Relaxed structures from a DFT study of perovskite SrHfO3 with 2 K for Sr and 1 O vacancy in 8 formula units; lowest arrangement found, stress-free

They can include metastable forms, forms that only their symmetry keeps from distorting, and reference structures, such as a clean host or a free molecule. Many lattices were held, and may come from another functional. Learned potentials proposed many of the starting structures, and made any amorphous part.

A crystal, started in the perovskite structure (Hf8K2Sr6O23), loosely relaxed in PBEsol with the lattice free:
{"group": "Amm2", "cell": {"a": 8.18, "b": 11.57, "c": 11.538}, "sites": [["Hf", "4c", 0.248, 0, 0.2485], ["Hf", "4c", 0.2697, 0, 0.751], ["Hf", "8f", 0.247, 0.2487, 0.996], ["K", "2a", 0, 0, 0.4928], ["K", "2b", 0.5, 0, 0.4947], ["O", "2a", 0, 0, 0.2151], ["O", "2b", 0.5, 0, 0.2672], ["O", "2b", 0.5, 0, 0.7938], ["O", "4d", 0, 0.2408, 0.03], ["O", "4e", 0.5, 0.238, 0.9632], ["O", "8f", 0.1927, 0.1205, 0.8679], ["O", "8f", 0.2254, 0.1345, 0.3625], ["O", "8f", 0.2624, 0.1279, 0.6287], ["O", "8f", 0.2864, 0.1219, 0.1182], ["Sr", "2a", 0, 0, 0.9967], ["Sr", "2b", 0.5, 0, 0.0167], ["Sr", "4d", 0, 0.2424, 0.2483], ["Sr", "4e", 0.5, 0.2305, 0.2464]]}

A crystal, started in the perovskite structure (Hf8K2Sr6O23), loosely relaxed in PBEsol with the lattice free:
{"group": "Pm", "cell": {"a": 8.13, "b": 8.203, "c": 8.166, "beta": 90.45}, "sites": [["Hf", "2c", 0.2488, 0.2476, 0.2516], ["Hf", "2c", 0.2508, 0.2484, 0.7481], ["Hf", "2c", 0.7455, 0.2716, 0.2428], ["Hf", "2c", 0.7503, 0.2467, 0.7513], ["K", "1a", 0.0048, 0, 0.4977], ["K", "1b", 0.0067, 0.5, 0.9947], ["O", "1a", 0.2095, 0, 0.2267], ["O", "1a", 0.2858, 0, 0.7688], ["O", "1a", 0.703, 0, 0.7236], ["O", "1b", 0.2293, 0.5, 0.7197], ["O", "1b", 0.2989, 0.5, 0.2653], ["O", "1b", 0.6931, 0.5, 0.202], ["O", "1b", 0.7792, 0.5, 0.7525], ["O", "2c", 0.0016, 0.2215, 0.738], ["O", "2c", 0.2457, 0.2658, 0.0009], ["O", "2c", 0.2886, 0.2351, 0.5001], ["O", "2c", 0.5031, 0.2893, 0.7771], ["O", "2c", 0.5094, 0.1899, 0.2355], ["O", "2c", 0.7284, 0.2653, 0.4937], ["O", "2c", 0.7726, 0.1935, 0.0074], ["O", "2c", 0.9961, 0.281, 0.277], ["Sr", "1a", 0.0194, 0, 0.9766], ["Sr", "1a", 0.4925, 0, 0.4969], ["Sr", "1a", 0.505, 0, 0.9913], ["Sr", "1b", 0.4606, 0.5, 0.9928], ["Sr", "1b", 0.488, 0.5, 0.5248], ["Sr", "1b", 0.9947, 0.5, 0.5188]]}

A crystal, started in the perovskite structure (Hf8K2Sr6O23), loosely relaxed in PBEsol with the lattice free:
{"group": "Pm", "cell": {"a": 8.131, "b": 8.177, "c": 8.198, "beta": 90.08}, "sites": [["Hf", "2c", 0.2384, 0.2457, 0.7479], ["Hf", "2c", 0.2474, 0.2673, 0.2447], ["Hf", "2c", 0.7378, 0.2504, 0.7444], ["Hf", "2c", 0.7398, 0.2468, 0.2464], ["K", "1b", 0.5046, 0.5, 0.4995], ["K", "1b", 0.9808, 0.5, 0.502], ["O", "1a", 0.2899, 0, 0.74], ["O", "1a", 0.6997, 0, 0.7344], ["O", "1a", 0.7949, 0, 0.2553], ["O", "1b", 0.206, 0.5, 0.782], ["O", "1b", 0.2954, 0.5, 0.2191], ["O", "1b", 0.7118, 0.5, 0.2185], ["O", "1b", 0.7708, 0.5, 0.7752], ["O", "2c", 0.2295, 0.2194, 0.4894], ["O", "2c", 0.2424, 0.2039, 0.0048], ["O", "2c", 0.4866, 0.1892, 0.2505], ["O", "2c", 0.4873, 0.2862, 0.7523], ["O", "2c", 0.731, 0.2294, 0.996], ["O", "2c", 0.7448, 0.2478, 0.4957], ["O", "2c", 0.9886, 0.204, 0.7563], ["O", "2c", 0.9975, 0.2745, 0.2278], ["Sr", "1a", 0.4909, 0, 0.503], ["Sr", "1a", 0.4933, 0, 0.9853], ["Sr", "1a", 0.9738, 0, 0.515], ["Sr", "1a", 0.9753, 0, 0.9923], ["Sr", "1b", 0.5074, 0.5, 0.972], ["Sr", "1b", 0.9752, 0.5, 0.9985]]}

A crystal, started in the perovskite structure (Hf8K2Sr6O23), loosely relaxed in PBEsol with the lattice free:
{"group": "Pm", "cell": {"a": 8.127, "b": 8.189, "c": 8.178, "beta": 90.06}, "sites": [["Hf", "2c", 0.2438, 0.2498, 0.2572], ["Hf", "2c", 0.2507, 0.2533, 0.7558], ["Hf", "2c", 0.7468, 0.2533, 0.2588], ["Hf", "2c", 0.7554, 0.232, 0.7611], ["K", "1a", 0.003, 0, 0.4918], ["K", "1a", 0.4942, 0, 0.0091], ["O", "1a", 0.2204, 0, 0.7465], ["O", "1a", 0.277, 0, 0.2767], ["O", "1a", 0.7091, 0, 0.2738], ["O", "1a", 0.8054, 0, 0.7858], ["O", "1b", 0.21, 0.5, 0.2382], ["O", "1b", 0.3049, 0.5, 0.7724], ["O", "1b", 0.7959, 0.5, 0.2643], ["O", "2c", 0.2313, 0.2785, 0.5058], ["O", "2c", 0.2594, 0.2399, 0.0053], ["O", "2c", 0.4957, 0.2932, 0.2729], ["O", "2c", 0.5063, 0.2245, 0.7247], ["O", "2c", 0.7248, 0.297, 0.9983], ["O", "2c", 0.7622, 0.2799, 0.5145], ["O", "2c", 0.9941, 0.2151, 0.2236], ["O", "2c", 0.9952, 0.3083, 0.7715], ["Sr", "1a", 0.0377, 0, 0.0107], ["Sr", "1a", 0.4839, 0, 0.4976], ["Sr", "1b", 0.0003, 0.5, 0.5048], ["Sr", "1b", 0.4804, 0.5, 0.0305], ["Sr", "1b", 0.4836, 0.5, 0.5036], ["Sr", "1b", 0.9919, 0.5, 0.0202]]}

A crystal, started in the perovskite structure (Hf8K2Sr6O23), relaxed in PBEsol with the lattice free:
{"group": "Pm", "cell": {"a": 8.16, "b": 8.18, "c": 8.17, "beta": 90.12}, "sites": [["Hf", "2c", 0.2476, 0.2503, 0.747], ["Hf", "2c", 0.2519, 0.2544, 0.2485], ["Hf", "2c", 0.7469, 0.2362, 0.2439], ["Hf", "2c", 0.75, 0.2548, 0.7463], ["K", "1a", 0.0027, 0, 0.9949], ["K", "1a", 0.0091, 0, 0.5074], ["O", "1a", 0.2328, 0, 0.7759], ["O", "1a", 0.2824, 0, 0.2218], ["O", "1a", 0.7123, 0, 0.2361], ["O", "1a", 0.766, 0, 0.7426], ["O", "1b", 0.2393, 0.5, 0.2968], ["O", "1b", 0.2862, 0.5, 0.7183], ["O", "1b", 0.6971, 0.5, 0.7408], ["O", "2c", 0.2469, 0.2879, 0.9985], ["O", "2c", 0.2763, 0.2216, 0.4982], ["O", "2c", 0.5002, 0.2144, 0.7656], ["O", "2c", 0.5077, 0.3012, 0.2319], ["O", "2c", 0.7356, 0.2791, 0.4891], ["O", "2c", 0.7624, 0.2901, 0.0014], ["O", "2c", 0.9948, 0.2731, 0.257], ["O", "2c", 0.9997, 0.2948, 0.7355], ["Sr", "1a", 0.4787, 0, 0.9819], ["Sr", "1a", 0.4875, 0, 0.5225], ["Sr", "1b", 0.0077, 0.5, 0.5001], ["Sr", "1b", 0.009, 0.5, 0.989], ["Sr", "1b", 0.4933, 0.5, 0.4941], ["Sr", "1b", 0.4951, 0.5, 0.9799]]}

A crystal, started in the perovskite structure (Hf8K2Sr6O23), relaxed in r2SCAN+rVV10 with the lattice free:
{"group": "Pm", "cell": {"a": 8.163, "b": 8.183, "c": 8.176, "beta": 90.12}, "sites": [["Hf", "2c", 0.2475, 0.2497, 0.747], ["Hf", "2c", 0.2519, 0.254, 0.2482], ["Hf", "2c", 0.7472, 0.2359, 0.2441], ["Hf", "2c", 0.7503, 0.2544, 0.7465], ["K", "1a", 0.0029, 0, 0.9954], ["K", "1a", 0.008, 0, 0.5066], ["O", "1a", 0.2337, 0, 0.7739], ["O", "1a", 0.2833, 0, 0.2238], ["O", "1a", 0.7122, 0, 0.2363], ["O", "1a", 0.7649, 0, 0.7452], ["O", "1b", 0.2388, 0.5, 0.2921], ["O", "1b", 0.2835, 0.5, 0.7202], ["O", "1b", 0.701, 0.5, 0.7405], ["O", "2c", 0.247, 0.2851, 0.9984], ["O", "2c", 0.2747, 0.2241, 0.4979], ["O", "2c", 0.5002, 0.2168, 0.7642], ["O", "2c", 0.5078, 0.2999, 0.2329], ["O", "2c", 0.7358, 0.277, 0.4893], ["O", "2c", 0.7612, 0.2891, 0.0017], ["O", "2c", 0.9946, 0.2719, 0.2567], ["O", "2c", 0.9996, 0.2924, 0.736], ["Sr", "1a", 0.4812, 0, 0.9821], ["Sr", "1a", 0.4882, 0, 0.5194], ["Sr", "1b", 0.0086, 0.5, 0.501], ["Sr", "1b", 0.0096, 0.5, 0.9896], ["Sr", "1b", 0.4926, 0.5, 0.4955], ["Sr", "1b", 0.4949, 0.5, 0.98]]}

A crystal, started in the perovskite structure (Hf8K2Sr6O23), relaxed in LDA with the lattice free:
{"group": "Pm", "cell": {"a": 8.089, "b": 8.1, "c": 8.101, "beta": 90.15}, "sites": [["Hf", "2c", 0.2498, 0.255, 0.2538], ["Hf", "2c", 0.2535, 0.2367, 0.7563], ["Hf", "2c", 0.7483, 0.2545, 0.7513], ["Hf", "2c", 0.7523, 0.2502, 0.2532], ["K", "1a", 0.9892, 0, 0.4921], ["K", "1a", 0.9979, 0, 0.0039], ["O", "1a", 0.2308, 0, 0.2602], ["O", "1a", 0.2915, 0, 0.763], ["O", "1a", 0.7179, 0, 0.7802], ["O", "1a", 0.7707, 0, 0.2205], ["O", "1b", 0.3069, 0.5, 0.2593], ["O", "1b", 0.7111, 0.5, 0.2831], ["O", "1b", 0.7616, 0.5, 0.6986], ["O", "2c", 0.0001, 0.2976, 0.2647], ["O", "2c", 0.0051, 0.2733, 0.7433], ["O", "2c", 0.237, 0.2911, 0.9991], ["O", "2c", 0.2639, 0.2815, 0.5111], ["O", "2c", 0.4926, 0.3036, 0.7686], ["O", "2c", 0.4995, 0.2111, 0.2341], ["O", "2c", 0.7225, 0.2182, 0.5017], ["O", "2c", 0.7525, 0.2904, 0.0015], ["Sr", "1a", 0.5095, 0, 0.4776], ["Sr", "1a", 0.522, 0, 0.0171], ["Sr", "1b", 0.5053, 0.5, 0.0206], ["Sr", "1b", 0.5062, 0.5, 0.507], ["Sr", "1b", 0.9908, 0.5, 0.0108], ["Sr", "1b", 0.9946, 0.5, 0.5006]]}
